With HSE06 on r2SCAN geometries, we obtain for the extrinsic Frank partial in SiC (No. 216) (Burgers vector b = 1/3⟨111⟩, dislocation line ∥ ⟨110⟩, stacking fault plane (111), most stable core found, periodic dipole array, core–core distance 15 Å) (remark: not checked against measurements; the cell has little or no gap, so it may not be converged; an electronic state is unsure) an average line energy of the C- and Si-terminated dislocation cores, sum of core, elastic strain and fault terms of 2.630 eV/Å.